First-principles data

formula; symmetry; system; functional; volume that one added Cu atom takes up [Å³]; change of the cell's net moment with one Cu atom added [μB]
In4Se5S; No. 119; Cu at an interstitial site (Cu(i)); r²SCAN; 1.4; 0.00